- gaseous GeHFCl2, name: dichlorofluorogermane: binary-encounter-Bethe (BEB) theory on G0W0 levels//ωB97X-D3(BJ) (remark: not checked against measurements) total electron ionization cross section at 200 eV 8.31 Å², total electron ionization cross section at 500 eV 4.90 Å², total electron ionization cross section at 1000 eV 2.98 Å²